NbCl$_{3}$ adsorbed on the (10$\bar{1}$2) facet of NbSi$_{2}$ with Si as the terminating layer
functional: RPBE//rev-vdW-DF2
remark: the same calculation in rev-vdW-DF2 missed its lab check; the surface itself rearranges
E$_{ad}$ (negative = bound): -2.91 eV
E$_{form}$ (ref. Nb(s), HCl(g), H$_{2}$(g)): -3.54 eV